## 4H-carborundum (No. 186), Mg-C pair (Mg$_{\mathrm{Si}}$–C$_{\mathrm{i}}$), 4H host, nearly Cs-symmetric S = 1/2 center at the silicon k site, net charge -1
PBEsol on HSE06 geometries results
integrated spin density summed over all C sites: 0.73 electrons
integrated spin density summed over all Mg sites: 0.00 electrons
integrated spin density summed over all Si sites: 0.26 electrons

## reaction of H$_{2}$O$_{2}$ with Hf(OH)F$_{2}$–OHf(OH)$_{3}$ (model compound for HfO$_{2}$) in water that cleaves the Hf–O linkage but not the reagent's O–O bond, explicit solvation by 3 further H2O, 1 mol dm⁻³ etchant, mechanism in which the metal first coordinates the new ligand
LC-ωPBE-D3(BJ)/SMD//B3LYP-D4 results
remark: this method missed its lab check; the metal has fewer neighbors than in many solids, so may react far more easily than its film; the metal may hold too few waters; ωB97M-V's barriers on metals are below measured ones; forms with a further bridge, which can be much lower, were left out
Gibbs free energy barrier at 25 °C (largest rise from the reactants or any preceding minimum): 67.8 kJ mol⁻¹
log10(k$_{Eyring}$/s⁻¹) per bond at 25 °C with 1 mol/L etchant: 0.9

## bare monoclinic-phase HfO$_{2}$ (001) substrate, Cl atom (bonded to Hf, and to 2 Hf of the surface) of intact adsorbed HfCl4, surface concentration Γ = 0.95 nm⁻²
PBEsol ΔSCF on r2SCAN+rVV10 geometries results
remark: not checked against measurements; the surface is metastable, as it has a lower form; partly dissociated, with a bond stretched by over 18%; a bond of the surface opens
Cl 2p3/2 binding energy minus that of Cl bonded to Hf in gaseous HfCl$_{4}$: -1.14 eV

## amorphous multicomponent oxide with In, Ga and Zn cations in a mole ratio of 2:1:3, O atom (bonded to 1 In and 4 Zn; 3.57 Å from the defect) at interstitial H (charge -1; as H on metal; nearest metals Zn at 1.7 Å, In at 1.8 Å, Zn at 2.7 Å, Zn at 2.8 Å and Zn at 3.0 Å)
HSE06 on r2SCAN geometries results
remark: such values missed their lab check; a learned potential made the glass; usually not the lowest form at this charge; includes a lasting rearrangement of the glass
¹⁷O quadrupolar coupling constant C_Q: -1.79 MHz

## In_3 on clean rutile TiO$_{2}$(110), lowest-energy 2D structure, lying flat
r2SCAN+rVV10 results
remark: depends on the slab's thickness
minimum In-In interatomic distance in the cluster: 3.89 angstrom
d$_{min}$ to surface O: 2.30 angstrom
net Bader charge of the cluster: 2.29 e
m$_{s}$ of the cluster (Hirshfeld, net): 0.0 Bohr magnetons
E$_{adh}$ (vs. isolated cluster at its as-adsorbed geometry, positive if bound): 5.62 eV

## amorphous form of In$_{2}$O$_{3}$, O atom (bonded to 4 In; 3.15 Å from the defect) at interstitial H (charge -1; as a hydroxyl; nearest metals In at 2.4 Å, In at 2.6 Å, In at 2.6 Å, In at 2.9 Å and In at 2.9 Å)
LAK on r2SCAN geometries results
remark: such values missed their lab check; a learned potential made the glass; it may ionize in a larger cell; metals trap two of the electrons, and in HSE06 such forms are almost never as stable as charge +1; includes a lasting rearrangement of the glass
¹⁷O quadrupolar coupling constant C_Q: -2.33 MHz

## diamond-cubic Ge (Fd-3m), Ga on Ge's site next to interstitial Li, at the measured lattice, charge 0, C3v symmetry, local vibrational mode: the 2nd highest of 2, 2-fold degenerate
r²SCAN results
mode kinetic energy fraction on the defect Li: 0.79
kinetic energy fraction of the mode localised on the largest contributor of the 3 Ge neighbours at 2.56 Å from the defect Li: 0.05
kinetic energy fraction of the mode localized on the 2nd largest contributor of the 3 Ge neighbors at 2.56 Å from the defect Li: 0.05
fraction of the mode's kinetic energy on a Ge atom 2.56 Å from the defect's Li atom (3rd largest fraction among 3 such atoms): 0.05

## bare monoclinic ZrO2(-111), ligand transfer O* + BF3 → O-BF2* + F*, which hands F to a top Zr atom (originally bonded to 6 O), 1.33 nm² cell
r2SCAN+rVV10 results
remark: not checked against measurements
initial-state adsorption energy E$_{ads}$ (negative values indicate binding): -2.48 eV

## gallium monoarsenide (No. 216), iron on a gallium site at an antiphase domain boundary lying on (110), after shear displacement parallel to the boundary plane, starting from the ideal structure, defect charge q = 0
PBEsol on r2SCAN geometries results
remark: not checked against measurements; the guest's magnetic state differs between sites
segregation energy at the site closest to the fault plane (negative = bound): -0.070 eV

## loss of one F atom from adsorbed AlClF$_{2}$ to the surface, forming AlClF* and F*, on Al-terminated NiAl(100)
RPBE//rev-vdW-DF2 results
remark: this method puts whole depositions too far uphill
reaction energy for separately adsorbed reactants and products: -0.06 eV

## layer of SiO$_{2}$ on top of Si$_{3}$N$_{4}$, N atom (bonded to 2 Si at 1.68 to 1.73 Å with an angle of 121°; 0.0 Å from the defect's centre; 4.4 Å into the amorphous Si3N4 from the interface) at an N dangling bond (backed by two Si) (charge 0; spin moment 1 μB; 4.4 Å into the amorphous Si3N4 from the interface) in a stack
HSE results
remark: one small model of the interface
ground-state IAO charge of N: -0.79 e

## sublimation 1/4 Ag4(C10H17N2)4(s) → AgC10H17N2(g) (C10H17N2 has SMILES CC1(C)CC2CC(C)(C)[N-]C2=N1), molecular crystal, space group Fddd, 2 formula units per primitive cell, an ordered model of a disordered crystal
r2SCAN+rVV10//rev-vdW-DF2 results
remark: the same calculation in rev-vdW-DF2 missed its lab check on differences between like compounds
magnitude of the static lattice energy (vibrations neglected): 329.1 kJ mol⁻¹
solid-to-gas enthalpy change at 298 K: 321.7 kJ mol⁻¹

## loss of one H atom from adsorbed H$_{2}$O$_{2}$ to the Rh(111) surface, leaving OOH* and H*, at a CO precoverage of 9.9 per nm², surface cell area 1.01 nm²
rev-vdW-DF2 results
remark: not checked against measurements; an adsorbed state may be short-lived
reaction energy for separately adsorbed reactants and products: 0.45 eV

## pristine Al(111), surface Al atom (bonded to 6 Al, and to B of the adsorbate; 0.3 Å above the adsorbate-free surface's top heavy atom) beside the adsorbed product of the step B2H6 → H* + B2H5* (B2H6 dissociates at its B-H bond), surface concentration Γ = 0.91 nm⁻²
r2SCAN on r2SCAN+rVV10 geometries results
remark: the product may have lower forms
Bader atomic charge q(Al) in the electronic ground state: 0.98 e
Bader charge on Al in the core-hole state, including the charge of the hole: -0.46 e

## diffusion of the interstitial H in bulk RhAl
r²SCAN results
remark: this method missed its lab check
E$_{m}$: 0.34 eV

## 2% biaxially compressed free-standing ML 2H-MoS$_{2}$ containing one Ti_Mo defect
HSE results
remark: such sites, shapes and spins missed their lab check
d(Ti–S) to the nearest neighbour at q = +1: 2.39 angstrom
net atomic charge of Ti from Bader analysis, charge state +1: 1.71 e
d(Ti–S) to the nearest neighbour at q = 0: 2.37 angstrom
net atomic charge of Ti from Bader analysis, charge state 0: 1.70 e
total spin moment, charge state -1: 1 Bohr magnetons
d(Ti–S) to the nearest neighbour at q = -1: 2.35 angstrom

## (101)-oriented α-cristobalite SiO$_{2}$ with a single-silanol surface concentration of 4.9 × 10¹⁴ cm⁻², surface O atom (bonded to H and Si, and to Sr of the adsorbate; 0.1 Å above the adsorbate-free surface's top heavy atom; one of 2 alike) beside intact adsorbed SrCp2, surface concentration Γ = 0.61 nm⁻²
PBEsol ΔSCF on r2SCAN+rVV10 geometries results
remark: its lab check passed, but had no case like this
binding energy E$_{b}$ of the oxygen 1s level with respect to the vacuum level of the surface without adsorbates (calibrated to one measured line): 538.59 eV
O 1s relative binding energy (substrate line set to zero): 0.65 eV

## gas-phase ion-pair formation e⁻ + Mo(vtms)(CO)5 → Mo(vtms)(CO)4⁻ + CO⁺ + e⁻, vtms: vinyltrimethylsilane
ωB97M-V//ωB97X-D3(BJ) results
remark: not checked against measurements
thermodynamic threshold energy at 0 K: 14.00 eV

## diamond (111) face with all other surface sites capped by H atoms, reaction SiH2(g) → SiH2* (addition to dangling bonds; the Si atom bridges the two sites) at two neighbouring top atoms (bare C and bare C), 0.88 nm² surface cell
ωB97M-V//r2SCAN+rVV10 results
remark: r2SCAN+rVV10 missed its lab check on barriers; a lower path may exist; a spin crossing wasn't calculated
E$_{a}$ from the adsorbed state: 0.11 eV
activation energy for the back reaction: 1.84 eV

## the gas-phase ion-pair formation e⁻ + Ti(NMe2)(OH)3 → Ti(OH)3⁻ + NMe2⁺ (rearranged) + e⁻
r2SCAN-D4//ωB97X-D3(BJ) results
remark: not checked against measurements
thermodynamic threshold energy at 0 K: 8.96 eV

## AlTiN$_{2}$ (No. 141), C in an interstitial position (C$_{\mathrm{i}}$), stablest configuration, C reservoir: diamond
r2SCAN+rVV10 on rescaled r2SCAN geometries results
remark: not checked against measurements
energy of solution ΔE$_{sol}$ (ZPE not included): 4.77 eV

## nitrogen outdiffusion at the molybdenum (111) surface, weakest-bound of 3 N adatoms per supercell (5.8 atoms/nm²), from its preferred site 2.15 to 4.3 Å below the surface to its preferred subsurface site in the top 2.15 Å, others still adsorbed
r2SCAN+rVV10 on rescaled rev-vdW-DF2 geometries results
remark: not checked against measurements
overall energy barrier without zero-point correction: 1.38 eV

## amorphous In-Zn oxide (In:Zn = 1:5), O atom (bonded to 2 In and 2 Zn at 1.97 to 2.31 Å), defect-free, quenched sample 3
LAK on r2SCAN geometries results
remark: such values missed their lab check; a learned potential made the glass
¹⁷O quadrupolar coupling constant C_Q: 2.87 MHz

## the reaction Ti(CH3)Cl3* + SiH3* → Ti(CH3)Cl2* + SiH3Cl* on Si/Ti-terminated C54-TiSi2(131) (axes a < b < c)
harmonic transition-state theory on optB88-vdW//rev-vdW-DF2 results
remark: the same calculation in rev-vdW-DF2 missed its lab check on barriers; the barrier may be too low, as DFT didn't follow the whole path
log10 of the forward rate constant in s⁻¹ at 200 °C, per site at unit coverages: -2.7
log10 of the forward rate constant in s⁻¹ at 300 °C, per site at unit coverages: 0.1
log10 of the forward rate constant in s⁻¹ at 400 °C, per site at unit coverages: 2.1
lg(k$_{rev}$/s⁻¹) at 300 °C, site-normalised, unit coverages: 0.0